{"formula": "Na2LiVO4", "sg": "Pmn21", "xc": "DFT (r2SCAN)", "electron effective mass [mₑ]": 20.00}
{"formula": "Nb2MnPt3", "sg": "Cmmm, #65", "xc": "DFT (r2SCAN)", "Nb 4d partial density of states at the Fermi level per eV per Nb atom": 0.86, "Mn 3d partial density of states at the Fermi level per eV per Mn atom": 0.43, "Pt 5d partial density of states at the Fermi level per eV per Pt atom": 0.31}